Formula, Symmetry, Method, Absorption of a small sphere in water (400 to 700 nm) [μm²/μm³], Absorption of a small sphere in water (700 to 1350 nm) [μm²/μm³]
Ca4YAu5, P4/mmm, r2SCAN meta-GGA, 39, 4.6
Mn₃NiIr₄, Pmmm, r2SCAN meta-GGA, 7.3, 3.5
Ti4WCo3, P4/mmm, r2SCAN meta-GGA, 9.7, 5.2
Sr₂Pd₂Au, Immm, r2SCAN meta-GGA, 22, 8.7